O solute at the 52.2° asymmetric (3 -4 0)/(2 -11 10) boundary, Σ75, in FCC Ir, lowest arrangement found, 5.41 solute atoms per nm² by r2SCAN (remark: not checked against measurements; the solute changed the boundary's structure; a lower structure may exist) -> segregation energy from its most stable site in bulk Ir, mean per solute atom (negative if bound) -2.38 eV